Simulation summary

formula  space group  case  theory  remark  result
L12 TaAl₃  -  -  r2SCAN  -  lowest Γ-point phonon frequency excluding acoustic modes (imaginary reported as negative) 205.9 cm^-1
Sc3Pd2Ru  P4/mmm  -  MACE-MPA-0 (machine-learned potential)  -  lowest Γ-point phonon frequency excluding acoustic modes (imaginary reported as negative) 80.34 cm^-1
Sr₄SbTe₂Cl  I4/mmm, No. 139  -2.4% biaxial strain in the (100) plane  r2SCAN  -  lowest Γ-point phonon frequency excluding acoustic modes (imaginary reported as negative) 35.27 cm^-1
cesium potassium gold fluoride Cs₂KAuF₆  Fm3̄m, No. 225  -  r2SCAN  doubtful: a missing or small moment may come from starting with too little spin, or none  lowest Γ-point phonon frequency excluding acoustic modes (imaginary reported as negative) -280.2 cm^-1
Mg₄SnGeO₈  F4̄3m, No. 216  -  r2SCAN+D3(BJ)-ATM  -  lowest Γ-point phonon frequency excluding acoustic modes (imaginary reported as negative) 164.5 cm^-1; mean high-frequency relative permittivity 3.314; direction-averaged n(0) 1.820; signed birefringence (n_ε − n_ω) 0.000
SrLaBiS  R3m  -  PBEsol  -  lowest Γ-point phonon frequency excluding acoustic modes (imaginary reported as negative) 88.32 cm^-1
Ga₃PN₂  Cmc2₁, No. 36  on the lattice of Ga3AsN2  r2SCAN  -  lowest Γ-point phonon frequency excluding acoustic modes (imaginary reported as negative) 117.0 cm^-1
Sr2TeBr2  R-3m  +0.75% uniaxial strain along [0001]  HSE06+D3  -  lowest Γ-point phonon frequency excluding acoustic modes (imaginary reported as negative) 52.77 cm^-1
sodium magnesium tin selenide Na₂MgSnSe₄  I4̄, No. 82  at 0.5 GPa  r2SCAN  -  lowest Γ-point phonon frequency excluding acoustic modes (imaginary reported as negative) 56.24 cm^-1; mean high-frequency relative permittivity 4.556; direction-averaged n(0) 2.134; signed birefringence (n_ε − n_ω) 0.001
FrRuF6  R-3  -  PBEsol  doubtful: two programs disagree under PBEsol  lowest Γ-point phonon frequency excluding acoustic modes (imaginary reported as negative) 37.20 cm^-1
AlCl2I  C2/m  -  HSE06+D3  doubtful: it relaxed to a cell whose proportions differ from the given one's by over 8%  lowest Γ-point phonon frequency excluding acoustic modes (imaginary reported as negative) 25.52 cm^-1
Li₂BiSbSe₄  P2/m, No. 10  on the lattice of Li2BiSbS4  r2SCAN+D3(BJ)  -  lowest Γ-point phonon frequency excluding acoustic modes (imaginary reported as negative) 52.22 cm^-1
Ba2AlTaO6  Fm-3m  at 4 GPa  r2SCAN  -  lowest Γ-point phonon frequency excluding acoustic modes (imaginary reported as negative) 145.7 cm^-1; mean high-frequency relative permittivity 4.326; direction-averaged n(0) 2.080; signed birefringence (n_ε − n_ω) 0.000
VAu₄ intermetallic  I4/mmm, No. 139  -  HSE03  -  lowest Γ-point phonon frequency excluding acoustic modes (imaginary reported as negative) 45.19 cm^-1
Ti₂W₂CN₃  Pmm2, No. 25  -  PET-OMAD-S (machine-learned potential)  -  lowest Γ-point phonon frequency excluding acoustic modes (imaginary reported as negative) 106.7 cm^-1
Ti₃Mg₂ intermetallic  R3̄m, No. 166  -1.6% biaxial strain in the (0001) plane  MACE-MPA-0 (machine-learned potential)  -  lowest Γ-point phonon frequency excluding acoustic modes (imaginary reported as negative) 123.4 cm^-1
BaPdCuGa intermetallic  R3m, No. 160  -  rev-vdW-DF2  -  lowest Γ-point phonon frequency excluding acoustic modes (imaginary reported as negative) 57.58 cm^-1
strontium calcium oxide Sr₂CaO₃  P3̄m1, No. 164  -1% biaxial strain in the (0001) plane  rigid-ion Morse (force field)  -  lowest Γ-point phonon frequency excluding acoustic modes (imaginary reported as negative) 111.4 cm^-1
PCl3  P63  at 1.5 GPa  LDA  -  lowest Γ-point phonon frequency excluding acoustic modes (imaginary reported as negative) 75.09 cm^-1
VPd₅ intermetallic  Cmmm, No. 65  -  SevenNet-l3i5 (machine-learned potential)  -  lowest Γ-point phonon frequency excluding acoustic modes (imaginary reported as negative) 93.46 cm^-1
AlGaAsSb  Cc, No. 9  -  PBEsol  -  lowest Γ-point phonon frequency excluding acoustic modes (imaginary reported as negative) 65.16 cm^-1
Cs₂SbOF₅  I4mm, No. 107  on the lattice of Cs2BiOF5  PBEsol  -  lowest Γ-point phonon frequency excluding acoustic modes (imaginary reported as negative) 16.32 cm^-1; mean high-frequency relative permittivity 2.175; direction-averaged n(0) 1.475; signed birefringence (n_ε − n_ω) 0.012
CsPN₂  Fd3̄m, No. 227  -  LDA  -  lowest Γ-point phonon frequency excluding acoustic modes (imaginary reported as negative) 147.7 cm^-1
Zr₂AgCu intermetallic  P4/mmm, No. 123  -  AM05  -  lowest Γ-point phonon frequency excluding acoustic modes (imaginary reported as negative) 104.7 cm^-1